Relaxed structures from a DFT study of Cl on an outer site of S in free-standing monolayer TiS3

They can include metastable forms and reference structures, such as a clean host or a free molecule. Learned potentials proposed many of the starting structures, and made any amorphous part.

A slab (ClS143Ti48, net moment 1 μB), relaxed in r2SCAN+rVV10:
192
Lattice="20.407 0 0 0 20.027 0 0 0 22" pbc="T T F"
S -0.001 11.491 8.145
S 3.403 11.491 8.145
S 0 13.526 8.149
S 3.402 13.526 8.149
S 3.404 16.5 8.141
S 20.404 16.499 8.142
S 0 1.483 8.159
S 3.401 1.483 8.159
S 6.796 1.471 8.172
S 10.201 1.475 8.164
S 13.607 1.475 8.164
S 17.012 1.471 8.172
S -0.001 3.517 8.162
S 3.402 3.517 8.163
S 6.8 3.506 8.163
S 10.202 3.509 8.165
S 13.606 3.509 8.165
S 17.009 3.506 8.163
S 0 6.486 8.153
S 3.402 6.486 8.153
S 6.805 6.481 8.157
S 10.205 6.482 8.158
S 13.604 6.482 8.158
S 17.004 6.481 8.157
S -0.001 8.52 8.15
S 3.402 8.52 8.151
S 6.805 8.516 8.152
S 10.204 8.517 8.157
S 13.604 8.516 8.157
S 17.003 8.516 8.152
S 6.806 11.491 8.152
S 10.205 11.491 8.156
S 13.604 11.491 8.156
S 17.003 11.491 8.152
S 6.805 13.525 8.151
S 10.205 13.526 8.156
S 13.604 13.526 8.156
S 17.004 13.525 8.151
S 6.807 16.498 8.156
S 10.204 16.5 8.161
S 13.604 16.499 8.161
S 17.001 16.498 8.155
S -0.001 18.534 8.153
S 3.403 18.535 8.153
S 6.808 18.534 8.154
S 10.206 18.534 8.163
S 13.603 18.534 8.163
S 17.001 18.533 8.153
Ti 1.701 12.507 9.647
Ti 5.103 12.507 9.648
Ti 18.706 12.507 9.648
Ti 1.701 17.51 9.641
Ti 5.106 17.511 9.648
Ti 18.703 17.511 9.648
Ti 1.7 2.5 9.66
Ti 5.095 2.497 9.667
Ti 8.5 2.492 9.666
Ti 11.904 2.492 9.664
Ti 15.308 2.492 9.665
Ti 18.712 2.496 9.667
Ti 1.701 7.505 9.653
Ti 5.102 7.504 9.652
Ti 8.503 7.5 9.657
Ti 11.904 7.5 9.658
Ti 15.306 7.5 9.657
Ti 18.706 7.503 9.652
Ti 8.504 12.509 9.655
Ti 11.904 12.508 9.657
Ti 15.305 12.508 9.655
Ti 8.504 17.516 9.661
Ti 11.904 17.515 9.663
Ti 15.304 17.515 9.66
S 1.701 0.013 10.549
S 1.701 10.007 10.543
S 5.103 10.007 10.545
S 8.504 10.005 10.548
S 11.904 10.004 10.55
S 15.305 10.005 10.548
S 18.706 10.007 10.545
S 1.701 15.013 10.54
S 5.1 15.013 10.548
S 18.709 15.013 10.548
S 1.7 5.001 10.554
S 5.1 5.001 10.555
S 8.502 4.996 10.555
S 11.904 4.996 10.555
S 15.306 4.996 10.555
S 18.708 5.001 10.555
S 8.504 15.013 10.551
S 11.904 15.013 10.553
S 15.305 15.013 10.551
S 5.08 20.005 10.567
S 8.496 20.017 10.559
S 11.904 20.018 10.559
S 15.312 20.017 10.558
S 18.728 20.004 10.566
S 0.001 2.501 11.431
S 3.401 2.501 11.431
S 6.798 2.492 11.432
S 10.203 2.492 11.431
S 13.606 2.492 11.431
S 17.011 2.491 11.432
S 3.404 7.509 11.416
S 6.802 7.503 11.422
S 10.203 7.501 11.425
S 13.605 7.501 11.425
S 17.007 7.503 11.422
S 20.404 7.509 11.416
S -0.001 12.508 11.412
S 3.403 12.508 11.412
S 6.801 12.509 11.419
S 10.203 12.508 11.423
S 13.606 12.508 11.423
S 17.008 12.509 11.419
S 0.001 17.501 11.409
S 3.401 17.501 11.409
S 6.798 17.515 11.424
S 10.203 17.516 11.429
S 13.607 17.516 11.429
S 17.011 17.514 11.424
Ti 0.006 5.013 12.328
Ti 3.396 5.014 12.328
Ti 6.799 5.002 12.321
Ti 10.203 4.998 12.321
Ti 13.606 4.998 12.321
Ti 17.009 5.002 12.321
Ti 0.003 10.01 12.313
Ti 3.399 10.011 12.313
Ti 6.801 10.006 12.313
Ti 10.203 10.005 12.316
Ti 13.606 10.005 12.316
Ti 17.008 10.006 12.313
Ti 0.01 15.006 12.321
Ti 3.392 15.006 12.321
Ti 6.799 15.01 12.315
Ti 10.203 15.011 12.319
Ti 13.606 15.011 12.319
Ti 17.01 15.01 12.315
Ti 0.022 20.011 12.338
Ti 3.379 20.012 12.339
Ti 6.793 20.016 12.323
Ti 10.201 20.019 12.326
Ti 13.608 20.019 12.326
Ti 17.016 20.016 12.323
S 1.701 18.735 13.591
S 5.074 1.001 13.826
S 8.489 1.007 13.826
S 11.904 1.008 13.827
S 15.32 1.006 13.826
S 18.736 1.001 13.826
Cl 1.702 1.232 13.826
S 5.101 3.987 13.819
S 8.502 3.983 13.821
S 11.904 3.982 13.822
S 15.306 3.983 13.821
S 18.706 3.986 13.819
S 5.102 6.021 13.827
S 8.503 6.017 13.821
S 11.904 6.016 13.821
S 15.306 6.017 13.821
S 18.706 6.021 13.828
S 1.701 6.084 13.781
S 1.701 8.998 13.82
S 5.1 8.991 13.812
S 8.501 8.989 13.816
S 11.904 8.988 13.817
S 15.308 8.988 13.815
S 18.709 8.99 13.811
S 1.701 11.039 13.805
S 5.102 11.025 13.814
S 8.502 11.023 13.815
S 11.904 11.022 13.817
S 15.306 11.023 13.815
S 18.707 11.024 13.814
S 1.701 13.953 13.783
S 5.1 13.992 13.816
S 8.501 13.993 13.817
S 11.905 13.993 13.818
S 15.308 13.992 13.816
S 18.71 13.992 13.816
S 1.701 16.026 13.827
S 5.1 16.026 13.815
S 8.5 16.027 13.818
S 11.904 16.027 13.82
S 15.309 16.026 13.818
S 18.709 16.026 13.815
S 5.095 18.996 13.823
S 8.499 18.999 13.822
S 11.904 19 13.823
S 15.309 18.999 13.821
S 18.712 18.995 13.824
S 1.7 4.041 13.859

A slab (ClS143Ti48, net moment 1 μB), relaxed in r2SCAN+rVV10:
192
Lattice="20.407 0 0 0 20.027 0 0 0 22" pbc="T T F"
S 0.003 1.474 7.346
S 3.398 1.474 7.346
S 6.818 1.515 7.287
S 10.21 1.49 7.308
S 13.6 1.491 7.308
S 16.991 1.514 7.288
S 0.012 3.509 7.339
S 3.392 3.508 7.338
S 6.815 3.549 7.317
S 10.21 3.526 7.306
S 13.6 3.526 7.306
S 16.997 3.548 7.314
S 6.792 6.496 7.348
S 10.199 6.493 7.339
S 13.607 6.493 7.339
S 17.014 6.496 7.348
S 10.199 8.527 7.341
S 13.607 8.527 7.34
S 10.199 11.483 7.342
S 13.607 11.483 7.341
S 10.199 13.517 7.34
S 13.608 13.517 7.34
S 17.015 13.514 7.348
S 0.011 16.501 7.34
S 3.391 16.501 7.341
S 6.812 16.461 7.317
S 10.209 16.484 7.307
S 13.6 16.484 7.307
S 16.996 16.46 7.317
S 0.006 18.536 7.348
S 3.4 18.535 7.348
S 6.819 18.495 7.29
S 10.21 18.519 7.309
S 13.601 18.519 7.308
S 16.993 18.495 7.288
S 0.004 6.483 7.365
S 3.395 6.482 7.366
S 0.006 8.517 7.368
S 3.394 8.517 7.367
S 6.79 8.53 7.359
S 17.016 8.529 7.357
S 0.005 11.493 7.368
S 3.394 11.493 7.368
S 6.79 11.481 7.359
S 17.016 11.481 7.359
S 0.005 13.528 7.367
S 3.396 13.527 7.367
S 6.792 13.514 7.35
Ti 5.129 2.515 8.806
Ti 8.52 2.512 8.81
Ti 11.905 2.505 8.812
Ti 15.29 2.513 8.809
Ti 18.68 2.515 8.806
Ti 8.501 7.508 8.844
Ti 11.903 7.508 8.838
Ti 15.306 7.508 8.844
Ti 8.501 12.502 8.845
Ti 11.903 12.502 8.839
Ti 15.306 12.502 8.845
Ti 5.129 17.495 8.808
Ti 8.52 17.497 8.811
Ti 11.905 17.505 8.813
Ti 15.29 17.497 8.81
Ti 18.681 17.495 8.808
Ti 1.701 2.483 8.858
Ti 1.7 7.495 8.872
Ti 5.096 7.501 8.864
Ti 18.711 7.501 8.863
Ti 1.7 12.514 8.873
Ti 5.096 12.509 8.865
Ti 18.711 12.509 8.864
Ti 1.702 17.526 8.86
S 5.241 20.018 9.595
S 18.572 20.018 9.596
S 5.101 4.993 9.739
S 8.507 5.005 9.725
S 11.904 5.004 9.72
S 15.301 5.005 9.724
S 18.707 4.993 9.739
S 8.499 10.005 9.745
S 11.903 10.005 9.738
S 15.308 10.005 9.745
S 5.1 15.016 9.742
S 8.507 15.004 9.726
S 11.904 15.006 9.721
S 15.302 15.004 9.726
S 18.708 15.017 9.741
S 8.523 20.018 9.688
S 11.905 20.018 9.692
S 15.287 20.019 9.687
S 1.7 4.969 9.756
S 1.7 10.004 9.763
S 5.093 10.005 9.759
S 18.713 10.005 9.759
S 1.701 15.039 9.759
S 1.701 20.019 9.812
S 3.432 2.468 10.604
S 6.824 2.497 10.584
S 10.21 2.498 10.584
S 13.601 2.498 10.583
S 16.986 2.498 10.583
S 20.378 2.468 10.605
S 0.004 7.485 10.639
S 3.395 7.485 10.64
S 6.803 7.5 10.619
S 10.204 7.504 10.608
S 13.603 7.504 10.608
S 17.003 7.5 10.618
S 0.005 12.523 10.641
S 3.395 12.523 10.641
S 6.804 12.51 10.62
S 10.204 12.506 10.609
S 13.603 12.506 10.609
S 17.003 12.51 10.62
S 3.43 17.541 10.608
S 6.824 17.512 10.585
S 10.21 17.512 10.585
S 13.601 17.512 10.584
S 16.986 17.512 10.585
S 20.38 17.541 10.608
Ti 3.696 20.017 11.308
Ti 20.115 20.017 11.31
Ti 3.405 4.961 11.521
Ti 6.81 4.995 11.498
Ti 10.208 5.001 11.491
Ti 13.601 5.001 11.49
Ti 16.998 4.996 11.497
Ti 20.403 4.961 11.521
Ti 0 10.004 11.529
Ti 3.399 10.004 11.53
Ti 6.802 10.004 11.517
Ti 10.204 10.005 11.507
Ti 13.603 10.005 11.507
Ti 17.005 10.005 11.517
Ti 3.405 15.047 11.524
Ti 6.81 15.014 11.5
Ti 10.208 15.009 11.492
Ti 13.601 15.009 11.491
Ti 16.998 15.014 11.499
Ti 20.403 15.047 11.524
Ti 6.893 20.018 11.479
Ti 10.226 20.018 11.472
Ti 13.587 20.019 11.472
Ti 16.919 20.018 11.479
S 1.706 -0.001 12.66
S 5.121 1.009 12.96
S 8.533 1.01 12.991
S 11.906 1.009 12.981
S 15.279 1.01 12.99
S 18.691 1.009 12.961
S 1.7 3.852 12.956
S 5.119 3.968 13.016
S 8.511 3.975 12.989
S 11.904 3.977 12.988
S 15.296 3.975 12.988
S 18.688 3.968 13.016
S 5.107 6.002 13.001
S 8.508 6.009 13.001
S 11.904 6.012 12.997
S 15.301 6.009 13.001
S 18.701 6.002 13.001
S 1.699 8.984 13.027
S 5.105 8.987 13.023
S 8.506 8.987 13.012
S 11.903 8.987 13.007
S 15.301 8.987 13.012
S 18.701 8.987 13.023
S 1.7 11.023 13.028
S 5.105 11.021 13.024
S 8.506 11.022 13.012
S 11.903 11.022 13.008
S 15.301 11.022 13.012
S 18.701 11.022 13.023
S 5.108 14.007 13.003
S 8.508 14 13.003
S 11.905 13.998 12.997
S 15.3 14 13.002
S 18.701 14.007 13.003
S 5.118 16.04 13.019
S 8.511 16.034 12.991
S 11.904 16.032 12.989
S 15.296 16.034 12.99
S 18.689 16.041 13.017
S 1.7 16.153 12.96
S 5.122 19 12.961
S 8.533 19 12.991
S 11.906 19.001 12.981
S 15.279 19 12.991
S 18.69 19 12.963
S 1.701 5.891 13.073
S 1.701 14.115 13.075
Cl 1.724 0.013 14.713

A slab (ClS143Ti48, net moment 1 μB), relaxed in r2SCAN+rVV10:
192
Lattice="20.407 0 0 0 20.027 0 0 0 22" pbc="T T F"
S 0.003 1.472 7.348
S 3.398 1.472 7.348
S 6.818 1.513 7.291
S 10.21 1.488 7.314
S 13.599 1.488 7.314
S 16.99 1.513 7.291
S 0.01 3.507 7.341
S 3.391 3.507 7.341
S 6.813 3.547 7.319
S 10.209 3.524 7.311
S 13.599 3.524 7.31
S 16.996 3.547 7.319
S 10.2 6.49 7.346
S 13.609 6.49 7.346
S 10.2 8.524 7.346
S 13.609 8.524 7.346
S 10.2 11.48 7.346
S 13.609 11.48 7.346
S 10.2 13.514 7.346
S 13.609 13.514 7.346
S 0.01 16.498 7.341
S 3.391 16.498 7.341
S 6.813 16.458 7.319
S 10.209 16.481 7.31
S 13.599 16.481 7.31
S 16.996 16.458 7.319
S 0.003 18.532 7.348
S 3.398 18.532 7.348
S 6.818 18.492 7.291
S 10.21 18.516 7.314
S 13.599 18.516 7.314
S 16.99 18.492 7.291
S 0.005 6.48 7.372
S 3.397 6.48 7.372
S 6.793 6.493 7.355
S 17.016 6.493 7.355
S 0.006 8.514 7.373
S 3.395 8.514 7.373
S 6.791 8.527 7.364
S 17.018 8.527 7.364
S 0.006 11.49 7.373
S 3.395 11.49 7.373
S 6.791 11.478 7.364
S 17.018 11.478 7.364
S 0.005 13.524 7.372
S 3.397 13.524 7.372
S 6.793 13.511 7.355
S 17.016 13.511 7.355
Ti 5.129 2.513 8.81
Ti 8.519 2.511 8.814
Ti 11.904 2.503 8.817
Ti 15.289 2.511 8.814
Ti 18.68 2.513 8.81
Ti 8.501 7.506 8.85
Ti 11.904 7.506 8.844
Ti 15.307 7.506 8.85
Ti 8.501 12.499 8.85
Ti 11.904 12.499 8.844
Ti 15.307 12.499 8.85
Ti 5.129 17.492 8.809
Ti 8.519 17.494 8.814
Ti 11.904 17.501 8.817
Ti 15.289 17.494 8.814
Ti 18.68 17.492 8.809
Ti 1.701 2.481 8.86
Ti 1.701 7.494 8.878
Ti 5.097 7.499 8.87
Ti 18.712 7.499 8.87
Ti 1.701 12.511 8.877
Ti 5.097 12.506 8.87
Ti 18.712 12.506 8.87
Ti 1.701 17.523 8.86
S 5.239 20.016 9.597
S 18.569 20.016 9.597
S 5.101 4.99 9.744
S 8.507 5.003 9.73
S 11.904 5.001 9.726
S 15.302 5.003 9.73
S 18.708 4.99 9.744
S 11.904 10.002 9.744
S 5.101 15.015 9.744
S 8.507 15.002 9.73
S 11.904 15.003 9.726
S 15.302 15.002 9.73
S 18.708 15.015 9.744
S 8.523 20.016 9.691
S 11.904 20.016 9.697
S 15.286 20.016 9.691
S 1.701 4.967 9.761
S 1.701 10.002 9.769
S 5.094 10.002 9.765
S 8.5 10.002 9.751
S 15.309 10.002 9.751
S 18.715 10.002 9.765
S 1.701 15.038 9.761
S 1.701 20.016 9.812
S 3.43 2.466 10.608
S 6.823 2.495 10.587
S 10.209 2.496 10.588
S 13.6 2.496 10.588
S 16.986 2.495 10.587
S 20.378 2.466 10.608
S 0.006 7.483 10.646
S 3.396 7.483 10.646
S 6.805 7.497 10.625
S 10.205 7.501 10.614
S 13.604 7.501 10.614
S 17.004 7.497 10.625
S 0.006 12.522 10.645
S 3.396 12.522 10.646
S 6.805 12.507 10.625
S 10.205 12.503 10.614
S 13.604 12.503 10.614
S 17.004 12.507 10.625
S 3.431 17.539 10.608
S 6.823 17.51 10.587
S 10.209 17.509 10.588
S 13.6 17.509 10.588
S 16.986 17.51 10.587
S 20.378 17.539 10.608
Ti 3.695 20.016 11.308
Ti 20.113 20.016 11.308
Ti 3.405 4.958 11.526
Ti 6.81 4.992 11.503
Ti 10.208 4.998 11.496
Ti 13.601 4.998 11.496
Ti 16.998 4.992 11.503
Ti 20.403 4.958 11.526
Ti 0.002 10.002 11.536
Ti 3.4 10.002 11.536
Ti 6.803 10.002 11.523
Ti 10.205 10.002 11.513
Ti 13.604 10.002 11.513
Ti 17.006 10.002 11.523
Ti 3.405 15.047 11.526
Ti 6.81 15.013 11.503
Ti 10.208 15.007 11.496
Ti 13.601 15.007 11.496
Ti 16.998 15.013 11.503
Ti 20.403 15.047 11.526
Ti 6.891 20.016 11.481
Ti 10.223 20.016 11.476
Ti 13.585 20.016 11.476
Ti 16.917 20.016 11.481
S 1.701 20.014 12.656
S 5.119 1.007 12.961
S 8.53 1.007 12.993
S 11.904 1.006 12.985
S 15.278 1.007 12.993
S 18.69 1.007 12.961
S 1.701 3.849 12.961
S 5.119 3.966 13.023
S 8.512 3.973 12.995
S 11.904 3.975 12.994
S 15.296 3.973 12.995
S 18.69 3.966 13.023
S 5.107 6 13.005
S 8.507 6.007 13.006
S 11.904 6.009 13.002
S 15.301 6.007 13.006
S 18.701 6 13.005
S 1.701 8.983 13.034
S 5.106 8.985 13.03
S 8.507 8.985 13.018
S 11.904 8.985 13.013
S 15.301 8.985 13.018
S 18.702 8.985 13.03
S 1.701 11.022 13.034
S 5.106 11.02 13.03
S 8.507 11.02 13.018
S 11.904 11.02 13.013
S 15.301 11.02 13.018
S 18.702 11.02 13.03
S 5.107 14.005 13.005
S 8.507 13.998 13.006
S 11.904 13.995 13.002
S 15.301 13.998 13.006
S 18.701 14.005 13.005
S 5.119 16.039 13.023
S 8.512 16.032 12.995
S 11.904 16.03 12.994
S 15.296 16.032 12.995
S 18.69 16.039 13.023
S 1.701 16.155 12.961
S 5.119 18.998 12.961
S 8.53 18.997 12.993
S 11.904 18.998 12.985
S 15.278 18.997 12.993
S 18.69 18.998 12.961
S 1.701 5.888 13.078
S 1.701 14.116 13.078
Cl 1.7 20.014 14.709

A slab (ClS143Ti48, net moment 1 μB), relaxed in r2SCAN+rVV10:
192
Lattice="20.407 0 0 0 20.027 0 0 0 22" pbc="T T F"
S -0.001 11.494 8.139
S 3.403 11.494 8.139
S 0.002 13.528 8.146
S 3.4 13.528 8.146
S -0.001 16.5 8.138
S 3.403 16.5 8.138
S 3.407 18.535 8.137
S 20.402 18.535 8.136
S 0.007 1.473 8.18
S 3.395 1.473 8.179
S 6.791 1.465 8.186
S 10.199 1.472 8.175
S 13.61 1.472 8.175
S 17.018 1.465 8.186
S 0.005 3.507 8.175
S 3.397 3.507 8.176
S 6.798 3.499 8.174
S 10.201 3.506 8.177
S 13.608 3.506 8.177
S 17.012 3.5 8.174
S 0.001 6.481 8.164
S 3.4 6.481 8.164
S 6.802 6.479 8.168
S 10.203 6.48 8.169
S 13.606 6.479 8.169
S 17.006 6.479 8.168
S 0.001 8.516 8.16
S 3.4 8.516 8.161
S 6.802 8.514 8.165
S 10.203 8.514 8.168
S 13.606 8.514 8.168
S 17.007 8.514 8.165
S 6.807 11.493 8.155
S 10.205 11.49 8.165
S 13.604 11.49 8.165
S 17.002 11.493 8.155
S 6.803 13.528 8.16
S 10.204 13.524 8.164
S 13.605 13.524 8.164
S 17.006 13.528 8.16
S 6.812 16.494 8.155
S 10.206 16.496 8.168
S 13.603 16.496 8.168
S 16.997 16.494 8.155
S 6.817 18.53 8.152
S 10.208 18.53 8.17
S 13.601 18.53 8.17
S 16.992 18.53 8.151
Ti 1.701 17.517 9.636
Ti 5.105 17.508 9.638
Ti 18.704 17.508 9.638
Ti 1.701 2.49 9.686
Ti 5.088 2.491 9.681
Ti 8.495 2.487 9.676
Ti 11.905 2.488 9.673
Ti 15.314 2.487 9.676
Ti 18.721 2.492 9.681
Ti 1.701 7.502 9.666
Ti 5.096 7.501 9.665
Ti 8.499 7.499 9.667
Ti 11.904 7.498 9.667
Ti 15.31 7.498 9.667
Ti 18.713 7.501 9.664
Ti 1.701 12.511 9.65
Ti 5.091 12.509 9.651
Ti 8.497 12.509 9.661
Ti 11.904 12.507 9.664
Ti 15.312 12.509 9.661
Ti 18.718 12.509 9.651
Ti 8.502 17.51 9.665
Ti 11.905 17.51 9.671
Ti 15.307 17.51 9.665
S 1.701 10.014 10.548
S 1.701 15.042 10.545
S 1.701 4.995 10.57
S 5.097 4.997 10.571
S 8.499 4.993 10.569
S 11.904 4.993 10.568
S 15.309 4.993 10.569
S 18.712 4.997 10.571
S 5.097 10.008 10.558
S 8.502 10.002 10.56
S 11.904 10.001 10.562
S 15.307 10.002 10.56
S 18.711 10.008 10.558
S 5.084 15.013 10.57
S 8.503 15.01 10.563
S 11.904 15.009 10.566
S 15.306 15.01 10.563
S 18.725 15.013 10.57
S 1.701 20.005 10.578
S 5.069 20 10.589
S 8.495 20.013 10.57
S 11.905 20.015 10.571
S 15.314 20.013 10.57
S 18.741 20 10.589
S 3.406 2.491 11.438
S 6.795 2.487 11.441
S 10.202 2.49 11.437
S 13.607 2.49 11.437
S 17.014 2.487 11.441
S 20.403 2.491 11.438
S 0.001 7.509 11.424
S 3.401 7.509 11.424
S 6.797 7.501 11.43
S 10.202 7.498 11.431
S 13.607 7.498 11.431
S 17.011 7.501 11.43
S 0.002 12.508 11.4
S 3.4 12.508 11.4
S 6.795 12.508 11.419
S 10.201 12.505 11.426
S 13.607 12.505 11.426
S 17.014 12.508 11.419
S 3.422 17.512 11.386
S 6.794 17.512 11.42
S 10.201 17.513 11.431
S 13.608 17.513 11.431
S 17.015 17.512 11.419
S 20.387 17.512 11.386
Ti 0.012 5.008 12.343
Ti 3.39 5.008 12.343
Ti 6.795 4.997 12.333
Ti 10.201 4.996 12.331
Ti 13.608 4.996 12.331
Ti 17.014 4.997 12.333
Ti 0.02 10.04 12.332
Ti 3.382 10.04 12.332
Ti 6.79 10.012 12.321
Ti 10.2 10.003 12.325
Ti 13.609 10.003 12.325
Ti 17.018 10.012 12.321
Ti 6.772 15.011 12.317
Ti 10.196 15.005 12.327
Ti 13.613 15.005 12.327
Ti 17.037 15.011 12.317
Ti 6.784 20.005 12.33
Ti 10.199 20.018 12.333
Ti 13.611 20.018 12.333
Ti 17.025 20.005 12.33
Ti 0.071 15.067 12.389
Ti 3.331 15.067 12.389
Ti 0.043 19.925 12.385
Ti 3.359 19.925 12.385
Cl 1.701 1.198 13.747
S 1.701 13.883 13.688
S 1.701 18.549 13.707
S 5.049 0.967 13.839
S 8.478 0.999 13.835
S 11.905 1.004 13.837
S 15.331 0.999 13.835
S 18.761 0.966 13.839
S 5.102 3.979 13.828
S 8.503 3.98 13.83
S 11.904 3.979 13.829
S 15.306 3.98 13.83
S 18.707 3.979 13.828
S 5.102 6.014 13.842
S 8.503 6.014 13.83
S 11.905 6.013 13.829
S 15.306 6.014 13.83
S 18.706 6.014 13.842
S 1.701 6.08 13.803
S 1.701 9.008 13.8
S 5.089 9.001 13.815
S 8.495 8.99 13.822
S 11.904 8.987 13.825
S 15.314 8.99 13.822
S 18.719 9.001 13.814
S 5.107 11.035 13.828
S 8.504 11.024 13.821
S 11.904 11.021 13.822
S 15.305 11.024 13.821
S 18.701 11.035 13.829
S 1.701 11.096 13.818
S 5.083 14.001 13.816
S 8.49 13.992 13.821
S 11.905 13.989 13.827
S 15.32 13.992 13.821
S 18.726 14.001 13.816
S 8.497 16.024 13.82
S 11.904 16.022 13.825
S 15.312 16.024 13.82
S 1.701 16.365 13.768
S 5.129 18.964 13.844
S 8.51 18.992 13.825
S 11.905 18.997 13.826
S 15.299 18.992 13.825
S 18.68 18.963 13.844
S 1.701 4.027 13.864
S 5.109 16.031 13.854
S 18.7 16.031 13.854

A slab (ClS143Ti48, charge +1), relaxed in HSE06:
192
Lattice="20.373 0 0 0 20.0266 0 0 0 22" pbc="T T F"
S 6.802 1.525 7.301
S 10.19 1.5 7.322
S 13.578 1.5 7.322
S 16.966 1.525 7.3
S 6.802 3.549 7.335
S 10.192 3.525 7.323
S 13.577 3.525 7.322
S 16.968 3.548 7.334
S 6.801 16.461 7.333
S 10.192 16.485 7.322
S 13.576 16.485 7.322
S 16.967 16.461 7.333
S 6.803 18.485 7.3
S 10.191 18.51 7.322
S 13.578 18.51 7.322
S 16.966 18.484 7.299
S 0.003 1.482 7.356
S 3.392 1.482 7.358
S 0.012 3.506 7.354
S 3.385 3.505 7.353
S 0.005 6.489 7.381
S 3.39 6.489 7.382
S 6.781 6.503 7.364
S 10.182 6.499 7.356
S 13.586 6.499 7.356
S 16.987 6.502 7.364
S 0.006 8.513 7.382
S 3.39 8.512 7.382
S 6.78 8.525 7.375
S 10.182 8.523 7.357
S 13.586 8.523 7.357
S 16.989 8.525 7.374
S 0.006 11.496 7.381
S 3.39 11.496 7.382
S 6.78 11.484 7.374
S 10.182 11.486 7.357
S 13.586 11.486 7.357
S 16.989 11.484 7.374
S 0.005 13.519 7.381
S 3.391 13.519 7.381
S 6.781 13.506 7.363
S 10.183 13.509 7.356
S 13.586 13.509 7.355
S 16.988 13.506 7.363
S 0.01 16.502 7.351
S 3.385 16.502 7.351
S 0.004 18.526 7.355
S 3.393 18.526 7.356
Ti 5.118 2.521 8.807
Ti 8.504 2.517 8.809
Ti 11.884 2.51 8.811
Ti 15.265 2.517 8.809
Ti 18.651 2.52 8.806
Ti 8.487 7.509 8.845
Ti 11.884 7.51 8.839
Ti 15.282 7.509 8.845
Ti 8.487 12.5 8.844
Ti 11.884 12.499 8.838
Ti 15.282 12.5 8.844
Ti 5.118 17.488 8.806
Ti 8.504 17.492 8.808
Ti 11.884 17.5 8.81
Ti 15.265 17.492 8.808
Ti 18.651 17.489 8.804
Ti 1.698 2.485 8.854
Ti 1.698 7.499 8.87
Ti 5.088 7.503 8.863
Ti 18.68 7.503 8.863
Ti 1.698 12.51 8.87
Ti 5.088 12.506 8.863
Ti 18.68 12.506 8.863
Ti 1.698 17.521 8.852
S 5.235 20.019 9.595
S 18.534 20.018 9.593
S 5.091 4.989 9.743
S 8.492 5.003 9.729
S 11.884 5.002 9.724
S 15.277 5.003 9.729
S 18.677 4.99 9.742
S 8.485 10.004 9.749
S 11.884 10.004 9.742
S 15.283 10.004 9.749
S 5.093 15.019 9.741
S 8.492 15.006 9.728
S 11.884 15.007 9.723
S 15.276 15.006 9.728
S 18.676 15.019 9.741
S 8.508 20.018 9.685
S 11.885 20.018 9.689
S 15.262 20.018 9.685
S 1.698 4.965 9.759
S 1.698 10.004 9.766
S 5.086 10.004 9.762
S 18.683 10.004 9.762
S 1.698 15.043 9.758
S 1.698 20.014 9.807
S 3.423 2.464 10.594
S 6.812 2.494 10.573
S 10.192 2.495 10.572
S 13.577 2.495 10.572
S 16.957 2.494 10.572
S 20.346 2.464 10.593
S 0.005 7.484 10.629
S 3.39 7.484 10.63
S 6.793 7.497 10.611
S 10.188 7.502 10.6
S 13.581 7.502 10.6
S 16.976 7.497 10.61
S 0.005 12.524 10.629
S 3.391 12.524 10.629
S 6.793 12.512 10.61
S 10.188 12.507 10.599
S 13.581 12.507 10.599
S 16.976 12.512 10.61
S 3.423 17.543 10.592
S 6.812 17.516 10.572
S 10.192 17.514 10.571
S 13.577 17.514 10.571
S 16.957 17.516 10.571
S 20.345 17.543 10.591
Ti 3.679 20.017 11.283
Ti 20.09 20.017 11.28
Ti 3.399 4.967 11.516
Ti 6.798 4.998 11.493
Ti 10.19 5.004 11.485
Ti 13.578 5.004 11.485
Ti 16.97 4.998 11.492
Ti 20.37 4.968 11.516
Ti 0.001 10.005 11.524
Ti 3.394 10.005 11.524
Ti 6.791 10.005 11.512
Ti 10.187 10.005 11.502
Ti 13.581 10.005 11.502
Ti 16.977 10.005 11.512
Ti 3.4 15.042 11.514
Ti 6.799 15.012 11.492
Ti 10.19 15.006 11.484
Ti 13.578 15.006 11.484
Ti 16.97 15.012 11.491
Ti 20.369 15.041 11.514
Ti 6.88 20.019 11.462
Ti 10.209 20.018 11.456
Ti 13.561 20.018 11.456
Ti 16.889 20.018 11.461
S 1.697 20.015 12.676
S 5.111 1.003 12.917
S 11.885 1.004 12.946
S 18.661 1.004 12.914
S 1.697 3.874 12.941
S 1.697 16.136 12.938
S 5.114 19.004 12.914
S 11.885 19.005 12.945
S 18.657 19.005 12.913
S 8.517 1.005 12.953
S 15.254 1.005 12.953
S 5.109 3.975 12.996
S 8.497 3.982 12.969
S 11.884 3.985 12.967
S 15.271 3.982 12.969
S 18.659 3.975 12.996
S 1.698 5.902 13.046
S 5.098 5.998 12.979
S 8.493 6.006 12.978
S 11.885 6.009 12.974
S 15.276 6.006 12.978
S 18.671 5.998 12.979
S 1.697 8.991 13.006
S 5.097 8.992 13.002
S 8.492 8.993 12.991
S 11.884 8.993 12.987
S 15.276 8.993 12.991
S 18.671 8.993 13.002
S 1.698 11.018 13.007
S 5.097 11.016 13.003
S 8.492 11.017 12.991
S 11.884 11.017 12.987
S 15.276 11.017 12.991
S 18.671 11.017 13.002
S 5.099 14.01 12.977
S 8.493 14.004 12.977
S 11.885 14.001 12.974
S 15.276 14.003 12.977
S 18.67 14.011 12.978
S 1.698 14.108 13.044
S 5.108 16.034 12.997
S 8.498 16.027 12.969
S 11.884 16.025 12.966
S 15.271 16.027 12.968
S 18.659 16.034 12.995
S 8.517 19.004 12.951
S 15.252 19.003 12.951
Cl 1.69 0.005 14.701
